Computed values

Ir (Fm-3m), cleavage through a sheet of interstitial H in the (111) plane, 15.63 H per nm² or 1 per primitive cell of the plane, neutral cell, cut between atomic planes 2.22 Å apart by r²SCAN => energy per unit area to pull the two half-crystals rigidly apart by 2.2 Å 1.718 J/m2, decohesion energy for complete rigid separation 1.862 J/m2
SiC (P63mc), cleavage on the (10-14) plane, 4H polytype, cut between atomic planes 0.16 Å apart, with Si outermost on one side and C on the other by r²SCAN => energy per unit area to pull the two half-crystals rigidly apart by 1.05 Å 6.108 J/m2, energy per unit area to pull the two half-crystals rigidly apart by 1.4 Å 7.679 J/m2, energy per unit area to pull the two half-crystals rigidly apart by 1.9 Å 8.751 J/m2, energy per unit area to pull the two half-crystals rigidly apart by 2.6 Å 9.238 J/m2, energy per unit area to pull the two half-crystals rigidly apart by 3.6 Å 9.344 J/m2
TiN (Fm-3m), cleavage through a sheet of W on Ti sites in the (100) plane, 2.79 W per nm² or 1 per 4 primitive cells of the plane, neutral cell, cut between atomic planes 2.12 Å apart, with Ti and N outermost on both sides by r²SCAN => energy per unit area to pull the two half-crystals rigidly apart by 0.25 Å 0.504 J/m2, energy per unit area to pull the two half-crystals rigidly apart by 0.37 Å 0.902 J/m2, energy per unit area to pull the two half-crystals rigidly apart by 0.45 Å 1.173 J/m2, energy per unit area to pull the two half-crystals rigidly apart by 0.65 Å 1.797 J/m2, energy per unit area to pull the two half-crystals rigidly apart by 0.9 Å 2.387 J/m2, energy per unit area to pull the two half-crystals rigidly apart by 1.4 Å 3.010 J/m2
ZrAl3 (I4/mmm), cleavage on the (100) plane, D023 structure, cut between atomic planes 2.00 Å apart, with Zr and Al outermost on both sides by r²SCAN => energy per unit area to pull the two half-crystals rigidly apart by 1.05 Å 2.127 J/m2, energy per unit area to pull the two half-crystals rigidly apart by 1.4 Å 2.772 J/m2, energy per unit area to pull the two half-crystals rigidly apart by 1.9 Å 3.251 J/m2, energy per unit area to pull the two half-crystals rigidly apart by 2.6 Å 3.476 J/m2, energy per unit area to pull the two half-crystals rigidly apart by 3.6 Å 3.574 J/m2, decohesion energy for complete rigid separation 3.632 J/m2
BaSnO3 (Pm-3m), cleavage on the (110) plane, cubic perovskite structure, a cut that shares one atomic plane's atoms between the two sides, with O outermost on both sides by r²SCAN (remark: this cut was chosen for its relaxed work, and a flat one may break fewer bonds) => energy per unit area to pull the two half-crystals rigidly apart by 1.05 Å 2.216 J/m2, energy per unit area to pull the two half-crystals rigidly apart by 1.4 Å 2.812 J/m2, energy per unit area to pull the two half-crystals rigidly apart by 1.9 Å 3.362 J/m2, energy per unit area to pull the two half-crystals rigidly apart by 2.6 Å 3.746 J/m2, energy per unit area to pull the two half-crystals rigidly apart by 3.6 Å 3.940 J/m2, decohesion energy for complete rigid separation 4.018 J/m2
P (Cmce), cleavage on the (010) plane, black-phosphorus-type structure, axes a < c < b, cut between atomic planes 3.22 Å apart by r²SCAN+rVV10 => energy per unit area to pull the two half-crystals rigidly apart by 0.15 Å 0.009 J/m2, energy per unit area to pull the two half-crystals rigidly apart by 0.3 Å 0.030 J/m2, energy per unit area to pull the two half-crystals rigidly apart by 0.45 Å 0.059 J/m2, energy per unit area to pull the two half-crystals rigidly apart by 0.6 Å 0.091 J/m2, energy per unit area to pull the two half-crystals rigidly apart by 0.64 Å 0.100 J/m2, energy per unit area to pull the two half-crystals rigidly apart by 0.8 Å 0.135 J/m2
Si (Fd-3m), cleavage through a sheet of interstitial Fe in the (111) plane, 1.95 Fe per nm² or 1 per 4 primitive cells of the plane, neutral cell, cut between atomic planes 2.36 Å apart by r²SCAN => energy per unit area to pull the two half-crystals rigidly apart by 0.25 Å 0.243 J/m2, energy per unit area to pull the two half-crystals rigidly apart by 0.45 Å 0.607 J/m2, energy per unit area to pull the two half-crystals rigidly apart by 0.53 Å 0.764 J/m2, energy per unit area to pull the two half-crystals rigidly apart by 0.65 Å 0.998 J/m2, energy per unit area to pull the two half-crystals rigidly apart by 0.9 Å 1.457 J/m2, energy per unit area to pull the two half-crystals rigidly apart by 1.4 Å 2.180 J/m2
Ru (P63/mmc), cleavage through a sheet of Os on Ru sites in the (0001) plane, 3.95 Os per nm² or 1 per 4 primitive cells of the plane, neutral cell, cut between atomic planes 2.13 Å apart by r²SCAN => energy per unit area to pull the two half-crystals rigidly apart by 2.2 Å 5.487 J/m2, decohesion energy for complete rigid separation 5.984 J/m2